DFT results

At the hybrid DFT (HSE06) level, a Ge atom occupying a Si lattice site next to a C monovacancy in 4H-SiC (hexagonal (h) Si site and quasicubic (k) C site, spin moment 0 μB (q = 0) and 1 μB (q = -1), metastable at q = -1) (remark: such values missed their lab check) shows an emission width at 0 K (hole capture at charge -1) of 0.38 eV.
At the PBEsol on HSE06 geometries level, Ru on Ga's site in zinc-blende GaP (F-43m) (charge -1, spin 1, about C3v symmetry, nucleus: P with 1 Ru at 2.27 Å and 3 Ga at 2.36 to 2.37 Å, 2.27 Å from the atom with the most spin) (remark: the ground state is unsure) shows a net spin on the atom (in its Voronoi cell) of 0.044 electrons.
At the harmonic transition-state theory on rev-vdW-DF2 level, the surface reaction SiCl3CH3* → CH3* + SiCl3* on tetragonal MoSi2(110) (Mo/Si termination) (remark: this method missed its lab check on barriers; DFT didn't follow the whole path) shows a log10 of the forward rate constant in s⁻¹ (200 °C) of -3.3, a log10 of the forward rate constant in s⁻¹ (300 °C) of -0.4, a log10 of the forward rate constant in s⁻¹ (400 °C) of 1.6, a log10 of the backward rate constant in s⁻¹ (300 °C, per site at unit coverages) of 3.9 and a log10 of the reaction probability per collision from the gas (300 °C) of -2.7.
At the DFT-PBEsol level, the band of the symmetric Hf-O stretch of OH bonded to two Hf (2 modes per cell) at the reacting site before the step O-H* + O-Hf(OH)3* → (O)2Hf(OH)2* + H2O (earlier: HfCl4 binds at O-H and loses Cl as HCl, then H2O replaces the grafted group's Cl with OH, releasing HCl (three times)) on hydroxyl-terminated monoclinic HfO2(-111) with 2.3 terminal and 2.3 bridged OH per nm² (computational cell 1.3 nm² in area) (remark: not checked against measurements; less sure, as it couples to atoms that were held) shows an infrared intensity (per cell, field normal to the surface) of 1.9 km/mol.
According to r²SCAN ΔSCF, a Ga atom occupying an Al lattice site next to the N self-interstitial in AlN (charge -3, atom: N with 5 Al at 1.77 to 2.03 Å, part of the defect) (remark: such values missed their lab check) has a core-level N 1s binding-energy shift (relative to the perfect crystal) of -3.76 eV, an initial-state part of the N 1s shift (relative to the perfect crystal) of -3.64 eV and a final-state (screening) part of the N 1s shift (relative to the perfect crystal) of -0.12 eV.
According to hybrid DFT (HSE06), Zn on Ga's site next to a vacancy of Ga in wurtzite GaN (P63mc) (net spin 1 μB at charge +1 and 0 μB at charge 0) (remark: the same atoms are lower as another defect; such energies were too low in their lab check) has a vertical emission energy if radiative (electron capture at charge +1) of 1.43 eV, a vertical photoionization energy (electron release from charge 0) of 2.65 eV, a vertical emission energy if radiative (hole capture at charge 0) of 0.56 eV and a vertical photoionization energy (hole release from charge +1) of 1.78 eV.
At the hybrid DFT (HSE06) level, a Hf atom occupying an Y lattice site next to a Zr atom occupying an Y lattice site in cubic Y2O3 (charge +1, spin 1/2, on the Y site with 6 O at a mean 2.28 Å and the Y site with 6 O at a mean 2.28 Å, about C1 symmetry, nucleus: Y with 6 O at 2.23 to 2.44 Å, 3.82 Å from the atom with the most spin) (remark: hardly checked against measurements for such a metal; the isotropic part lacks core polarization) shows a principal ⁸⁹Y hyperfine value (smallest in size) of -16.7 MHz, a principal ⁸⁹Y hyperfine value (middle in size) of -18.0 MHz and a principal ⁸⁹Y hyperfine value (largest in size) of -25.2 MHz.
According to PBE0-D3(BJ)/SMD//B3LYP-D4 with no outer waters, the aqueous conversion of [TeO2(C2H3O2)(OH)3]²⁻ (octahedral, singlet, ligand bound by 1 carboxyl O) to [TeO3(C2H3O2)(OH)]²⁻ (trigonal bipyramidal, singlet, ligand bound by 1 carboxyl O) (balanced by liquid water; ligand, in any protonation state: acetate) (remark: not checked against measurements) has a standard Gibbs energy change at 25 °C of 8.0 kJ/mol.
At the r²SCAN + T-matrix and Boltzmann transport level, an Ir atom occupying a Si lattice site in zincblende GeSi (#216) (ordered approximant, net defect charge +1 e, e-ph scattering omitted) (remark: this method missed its lab check on dopants that give free carriers; the real, disordered material conducts heat much less well) shows a threshold defect concentration (lowering the lattice thermal conductivity at 300 K by 10%) of 9.7e+17 cm⁻³ and a threshold defect concentration (lowering the lattice thermal conductivity at 300 K by 50%) of 2.6e+19 cm⁻³.
At the ωB97X-D3(BJ) level, gaseous LaCl2(NHtBu)⁺ (doublet, rearranged, cation of: (tert-butylamido)dichlorolanthanum) shows a Hirshfeld charge on the La atom of 1.04 e, a Hirshfeld charge on each Cl atom of -0.26 e, a Hirshfeld spin population on the La atom of 0.03 and a Hirshfeld spin population on each Cl atom of 0.00.
At the HSE06 ΔSCF on r²SCAN geometries level, an O atom (of a hydroxyl; neighbours Ga at 1.89 Å (which has 4 O), In at 2.33 Å (6 O), In at 2.35 Å (6 O); H at 1.003 Å; 1.0 Å from the defect) at interstitial H (charge +1; as a hydroxyl; nearest metals Ga at 2.3 Å, In at 2.4 Å, Ga at 2.6 Å, In at 3.0 Å and In at 3.4 Å) in amorphous In-Ga oxide (In:Ga = 2:1) (remark: a learned potential made the glass; without the cell's charged background, about 0.2 eV higher per unit of positive charge) shows a core-level O 1s binding-energy shift (relative to its element's mean in the defect-free film) of 1.50 eV.
According to LAK on r²SCAN geometries, an O atom (bonded to 2 In and 1 Zn; to 3 In and 1 Zn without the defect; 3.57 Å from the defect) at an O vacancy (charge 0; the missing O was bonded to 2 In and 1 Zn; nearest metals Zn at 1.3 Å, In at 2.1 Å, In at 2.2 Å, Ga at 2.9 Å and Ga at 3.0 Å) in non-crystalline In–Ga–Zn oxide with [In]:[Ga]:[Zn] = 2:1:3 (remark: such values missed their lab check; a learned potential made the glass) has a quadrupole coupling C_Q of ¹⁷O of 4.13 MHz.